- monoclinic ZrO$_2$, (Hf$_\text{Zr}$–Ti$_\text{Zr}$) defect complex, charge -2, spin 1, about C1 symmetry, nucleus: Zr with 7 O at 1.98 to 2.32 Å, 3.93 Å from the atom with the most spin: DFT-HSE06 (remark: hardly checked against measurements for such a metal; the isotropic part is numerically unsure by about 3 MHz; the isotropic part lacks core polarization) ⁹¹Zr principal hyperfine coupling constant of smallest magnitude 0.69 MHz, intermediate-magnitude principal value of the ⁹¹Zr hyperfine tensor 0.96 MHz, zirconium-91 principal hyperfine coupling (largest in magnitude) 1.92 MHz
- ordered Hf$_{0.5}$Zr$_{0.5}$O$_2$ in Pc, (C$_\text{O}$–Sr$_\text{Hf}$) defect complex, polar orthorhombic phase, Hf and Zr in alternate (001) planes, charge +1, spin 1/2, on the O site with 2 Hf and 2 Zr at a mean 2.19 Å, about C1 symmetry, nucleus: Zr with 7 O at 2.01 to 2.31 Å, 3.26 Å from the atom with the most spin: DFT-HSE06 (remark: this charge is never the stable one; the isotropic part is numerically unsure by about 3 MHz; the isotropic part lacks core polarization) ⁹¹Zr principal hyperfine coupling constant of smallest magnitude -16.9 MHz, intermediate-magnitude principal value of the ⁹¹Zr hyperfine tensor -17.6 MHz, zirconium-91 principal hyperfine coupling (largest in magnitude) -23.5 MHz
- ZrSiO$_4$ in I4$_1$/amd, (Al$_\text{Si}$–H$_\text{i}$) defect complex, charge +1, spin 1/2, about C1 symmetry, nucleus: Zr with 8 O at 2.06 to 2.32 Å, 2.23 Å from the atom with the most spin: DFT-HSE06 (remark: the isotropic part is numerically unsure by about 3 MHz; the isotropic part lacks core polarization) ⁹¹Zr principal hyperfine coupling constant of smallest magnitude 7.35 MHz, intermediate-magnitude principal value of the ⁹¹Zr hyperfine tensor 7.75 MHz, zirconium-91 principal hyperfine coupling (largest in magnitude) 9.18 MHz
- monoclinic HfO2 in P21/c, W on Hf's site next to Zr on Hf's site, charge 0, spin 1, about C1 symmetry, nucleus: Zr with 7 O at 2.04 to 2.27 Å, part of the defect, 3.91 Å from the atom with the most spin: DFT-HSE06 (remark: hardly checked against measurements for such a metal; the isotropic part is numerically unsure by about 3 MHz; the isotropic part lacks core polarization) ⁹¹Zr principal hyperfine coupling constant of smallest magnitude 0.35 MHz, intermediate-magnitude principal value of the ⁹¹Zr hyperfine tensor 0.56 MHz, zirconium-91 principal hyperfine coupling (largest in magnitude) 1.34 MHz